- AlH(N(CH3)2) adsorbed on Al/Cu-terminated η2-CuAl(001) (axes b < c < a): optB88-vdW//rev-vdW-DF2 (remark: the same calculation in rev-vdW-DF2 missed its lab check) formation energy ΔEf with respect to solid aluminum and gaseous CH4, NH3 and H2 -0.09 eV
- oxygen vacancy in amorphous mixed In–La oxide, metal ratio In:La = 5:1, site average, EF at the conduction-band edge, referenced to ½O2: DD-PBE0 (remark: a learned potential made the glass; not checked against measurements; some of its traps are shallow in r2SCAN, and may ionise in a larger cell; at some sites another trap is over 1 eV lower) E_f (q = 0) 3.70 eV
- singly H-occupied O vacancy in amorphous In2O3 (150-atom supercells), site mean, EF set to the CBM, μ values = ½E(O2) and ½E(H2): DD-PBE0 (remark: a learned potential made the glass; not checked against measurements; some of its traps are shallow in r2SCAN, and may ionise in a larger cell) E_f (q = -1) 4.77 eV
- O interstitial in amorphous In-Ga-Zn-O (In:Ga:Zn = 4:2:3), site whose q = 0 optimized structure is a peroxide, cation distances 1.91 Å (Zn) and 2.18 Å (In) for one O, 2.22, 2.28 and 2.31 Å (all In) for the other, n-type limit with EF at the CBM, ½O2 reservoir: r2SCAN (remark: a learned potential made the glass; not checked against measurements, and a related check on crystals missed; a single hole may be bound too weakly; one site in one model; a lower form of another sort isn't counted; the holes would rather be in the valence band) E_f (q = -1) 0.05 eV
- interstitial carbon near the interface between amorphous HfO2 and the underlying amorphous In3GaZn2O8, 0.9 Å into the amorphous In3GaZn2O8 from interface 2, bonded to 3 O at charge +4, bonded to 1 In + 2 O at charge +2, Fermi level at the VBM of amorphous In3GaZn2O8, against graphite: HISS (remark: one site in one model; includes a wider rearrangement of the stack; not converged with the cell's size; its depth differs with its charge; not checked against measurements) E_f (q = +4) -10.54 eV
- O vacancy near the Al2O3/As-terminated In0.5Ga0.5As(001) interface, 4.6 Å into the amorphous Al2O3 from interface 2, the lower As-terminated (001) face of In0.5Ga0.5As against Al2O3, at a site bonded to 3 Al, Fermi level at the VBM of In0.5Ga0.5As, against O2 molecules: r2SCAN (remark: one site in one model; not checked against measurements) E_f (q = 0) 6.60 eV
- CH2OH/D0_23-ZrAl3(110) (Al-terminated): RPBE//rev-vdW-DF2 (remark: the same calculation in rev-vdW-DF2 missed its lab check) reaction energy to form it from the gases CH4, H2O and H2 1.17 eV
- vacant O site near the boundary between SiO2 and GaN(1-100), 1.5 Å inside amorphous SiO2 from interface 1, site coordinated by 2 Si, Fermi level at the valence band maximum of GaN, relative to O2 molecules: HISS (remark: one site in one model; the defect moves or rebonds away from this site; not checked against measurements) E_f (q = +2) -0.78 eV
- NH2 adsorbed on Ru(10-15) precovered with 1.2 chd per nm², 1.69 nm² cell, chd: 1,3-cyclohexadiene: optB88-vdW//rev-vdW-DF2 (remark: the same calculation in rev-vdW-DF2 missed its lab check on clean surfaces) formation energy (reference species: NH3(g), H2(g)) -1.12 eV
- interstitial Ga near the interface of amorphous SiO2 on amorphous InGaZnO4 (model 2), 2.3 Å into the amorphous SiO2 from interface 2, bonded to 4 O at charge +3, bonded to 1 O at charge +1, Fermi level at the VBM of amorphous InGaZnO4, against α-Ga: HISS (remark: one site in one model; its depth differs with its charge; a hybrid's energy for a metal is a doubtful reference; not checked against measurements) E_f (q = +2) -4.82 eV
- surface-bound CH3CHCH2N(CH3)CH3 on aluminum-terminated Ni2Al3(10-11): r2SCAN+rVV10//rev-vdW-DF2 (remark: the same calculation in rev-vdW-DF2 missed its lab check) reaction energy to form it from the gases CH4, NH3 and H2 2.88 eV
- N on O's site near the interface of amorphous Al2O3 on amorphous InGaZnO4, 0.6 Å into the amorphous InGaZnO4 from interface 2, at a site bonded to 1 Al + 1 Ga + 1 In, Fermi level at the VBM of amorphous InGaZnO4, against N2 molecules and O2 molecules: HSE06 (remark: one site in one model; not converged with the cell's size; not checked against measurements) E_f (q = +1) 2.65 eV
- surface-bound Al(CH2CHCH2)I on aluminum-terminated NiAl(100): r2SCAN+rVV10//rev-vdW-DF2 (remark: the same calculation in rev-vdW-DF2 missed its lab check) formation energy ΔEf with respect to solid aluminum and gaseous CH4, HI and H2 0.06 eV
- H_ad on the Si-terminated NbSi2(10-12) slab already carrying 5.2 I adatoms per nm², 1.53 nm² surface supercell: r2SCAN+rVV10//rev-vdW-DF2 (remark: the same calculation in rev-vdW-DF2 missed its lab check on clean surfaces) formation energy relative to H2(g) -0.29 eV, change in adsorption energy relative to the clean surface (positive = weaker binding) 0.26 eV
- H adatom on the Si-terminated (011) facet of PtSi, with lattice parameters b < a < c and 3.8 CH3 per nm² preadsorbed, 1.58 nm² surface supercell: RPBE//rev-vdW-DF2 (remark: the same calculation in rev-vdW-DF2 missed its lab check on clean surfaces) formation energy relative to H2(g) -0.58 eV, change in adsorption energy relative to the clean surface (positive = weaker binding) 0.01 eV
- V_O near the interface of an amorphous Al2O3 layer on bixbyite In2O3(001), 4.0 Å into the amorphous Al2O3 from interface 1, at a site bonded to 3 Al, Fermi level at the VBM of bixbyite In2O3, against O2 molecules: HSE06 (remark: one site in one model; includes a wider rearrangement of the stack; not converged with the cell's size; a lower structure may be missing; not checked against measurements) E_f (q = +2) -1.55 eV
- N on O's site near the interface of amorphous Al2O3 on amorphous InGa3Zn2O8, 6.3 Å into the amorphous InGa3Zn2O8 from interface 1, at a site bonded to 1 Ga + 2 In + 1 Zn, Fermi level at the VBM of amorphous InGa3Zn2O8, against N2 molecules and O2 molecules: HSE06 (remark: one site in one model; includes a wider rearrangement of the stack; not converged with the cell's size; an unsure charge correction; not checked against measurements) E_f (q = +5) -7.16 eV, E_f (q = +3) -2.77 eV
- Al/Ru-terminated RuAl(110) with adsorbed CHNC(CH3)NC: optB88-vdW//rev-vdW-DF2 (remark: the same calculation in rev-vdW-DF2 missed its lab check) reaction energy to form it from the gases CH4, NH3 and H2 4.14 eV
- an O vacancy in amorphous In-Sb oxide (In:Sb = 5:1), mean over sites, Fermi level at the conduction band minimum, against ½O2: r2SCAN (remark: a learned potential made the glass; not checked against measurements) E_f (q = +2) 2.18 eV
- RhCp(CO) adsorbed on Rh(100): rev-vdW-DF2 (remark: this method missed its lab check; a ligand is bound by another atom than usual; an adsorbate's ring lies on the surface, and has nearly left its metal) formation energy ΔEf with respect to solid rhodium and gaseous CH4, H2O and H2 5.02 eV
- single Si vacancy in the near-interface region of SiO2 on (111)-oriented Si, 0.7 Å into the Si from interface 2, at a site bonded to 1 O + 3 Si, Fermi level at the VBM of Si, against Si: HISS (remark: one site in one model; not checked against measurements) E_f (q = +1) 3.72 eV, E_f (q = -1) 5.00 eV, E_f (q = -2) 6.80 eV
- CHCHCHCHC on θ-CuAl2(101), Al/Cu termination: RPBE//rev-vdW-DF2 (remark: the same calculation in rev-vdW-DF2 missed its lab check) formation energy (reference species: CH4(g), H2(g)) 8.01 eV
- BF adsorbed on Ir(100): RPBE//rev-vdW-DF2 (remark: the same calculation in rev-vdW-DF2 missed its lab check) reaction energy to form it from the gases BH3, HF and H2 -3.23 eV
- Co/Si-terminated CoSi2(110) with adsorbed CCHNH: optB88-vdW//rev-vdW-DF2 (remark: the same calculation in rev-vdW-DF2 missed its lab check) reaction energy to form it from the gases CH4, NH3 and H2 2.45 eV